DFT results

rutile TiO2 in P42/mnm, Ru on Ti's site, charge -1, spin 1/2, about D2h symmetry, nucleus: Ti with 6 O at 1.94 to 2.01 Å, 3.57 Å from the atom with the most spin, mean of 4 alike by HSE06 (remark: hardly checked against measurements for such a metal) → isotropic ⁴⁷Ti hyperfine coupling a 0.66 MHz, axial ⁴⁷Ti hyperfine coupling b (A∥ = a + 2b) 0.15 MHz
monoclinic O2Zr in P2_1/c, vacancy–Ti defect pair (V_O–Ti_Zr), charge 0, spin 1, on the O site with 3 Zr at a mean 2.09 Å, about C1 symmetry, nucleus: Ti with 6 O at 2.04 to 2.28 Å, part of the defect and with the most spin by HSE06 (remark: transition-metal guests' couplings missed their lab check; much of the isotropic part may be the PAW potential's error; the orbital term is left out, and may be large) → isotropic ⁴⁷Ti hyperfine coupling a 13.7 MHz
wurtzite AlN in P63mc, Mg on Al's site next to Ti on Al's site, charge +1, spin 1/2, about Cs symmetry, nucleus: Ti with 4 N at 1.88 to 1.93 Å, part of the defect, 4.99 Å from the atom with the most spin by PBEsol on HSE06 geometries (remark: transition-metal guests' couplings missed their lab check) → isotropic ⁴⁷Ti hyperfine coupling a -0.39 MHz, axial ⁴⁷Ti hyperfine coupling b (A∥ = a + 2b) -0.10 MHz
MgO in Fm-3m, Ti–B defect pair (Ti_Mg–B_Mg), charge +1, spin 1, about C1 symmetry, nucleus: Ti with 6 O at 2.08 to 2.25 Å, part of the defect and with the most spin by PBEsol on HSE06 geometries (remark: transition-metal guests' couplings missed their lab check; much of the isotropic part may be the PAW potential's error; the orbital term is left out, and may be large) → isotropic ⁴⁷Ti hyperfine coupling a 25.9 MHz
monoclinic HfO2 in P21/c, Ca on Hf's site next to Ti on Hf's site, charge -1, spin 1/2, about C1 symmetry, nucleus: Ti with 6 O at 1.84 to 2.16 Å, part of the defect, 2.78 Å from the atom with the most spin by PBEsol on HSE06 geometries (remark: transition-metal guests' couplings missed their lab check; this charge is never the stable one) → isotropic ⁴⁷Ti hyperfine coupling a 1.53 MHz, axial ⁴⁷Ti hyperfine coupling b (A∥ = a + 2b) 0.17 MHz
tetragonal SrTiO3 in I4/mcm, Cd on Ti's site, charge -1, spin 1/2, about C1 symmetry, nucleus: Ti with 6 O at 1.87 to 2.05 Å, 2.02 Å from the atom with the most spin by HSE06 (remark: this charge is never the stable one; some of the distortion may be the host's own) → isotropic ⁴⁷Ti hyperfine coupling a 4.51 MHz, axial ⁴⁷Ti hyperfine coupling b (A∥ = a + 2b) 0.18 MHz, quadrupole coupling eQVzz/h of ⁴⁷Ti -26.6 MHz, field-gradient asymmetry η 0.83, net spin on the atom (in its Voronoi cell) -0.031 electrons, net s spin on the atom (in its PAW sphere) -0.002 electrons
4H-CSi, Ti–Si defect pair (Ti_Si–Si_C), 4H polytype, charge +3, spin 1/2, on the quasi-cubic site of C and the quasi-cubic site of Si, about Cs symmetry, nucleus: Ti with 2 Si at 2.25 to 2.29 Å and 4 C at 2.33 to 2.63 Å, part of the defect and with the most spin by DD-PBE0 on HSE06 geometries (remark: transition-metal guests' couplings missed their lab check; the ground state is unsure; much of the isotropic part may be the PAW potential's error; the orbital term is left out, and may be large) → isotropic ⁴⁷Ti hyperfine coupling a 14.6 MHz
zinc-blende GaAs in F-43m, interstitial Ti, charge +2, spin 1, about C3v symmetry, nucleus: Ti with 4 Ga at 2.66 to 2.71 Å and 6 As at 2.79 to 2.87 Å, part of the defect and with the most spin by PBEsol on HSE06 geometries (remark: transition-metal guests' couplings missed their lab check; much of the isotropic part may be the PAW potential's error; the orbital term is left out, and may be large) → isotropic ⁴⁷Ti hyperfine coupling a 17.2 MHz